Computed values

| Compound | Case | Theory | Remark | Result |
|---|---|---|---|---|
| gas-phase ion-pair formation e⁻ + SnMeCl → SnMe⁺ + Cl⁻ + e⁻ | - | B2GP-PLYP-D3(BJ)//ωB97X-D3(BJ) | not checked against measurements | thermochemical onset at 0 K 7.19 eV |
| free pair of neutral titanium and thallium atoms | lowest state found, E(AB) − E(A) − E(B) | scalar-relativistic ωB97M-V | not checked against measurements | pair interaction energy at an interatomic distance of 0.3 Å 9987.6 eV; pair interaction energy at an interatomic distance of 0.35 Å 6688.6 eV; pair interaction energy at an interatomic distance of 0.4 Å 4585.0 eV; pair interaction energy at an interatomic distance of 0.45 Å 3237.7 eV; pair interaction energy at an interatomic distance of 0.5 Å 2355.9 eV; pair interaction energy at an interatomic distance of 0.6 Å 1318.6 eV |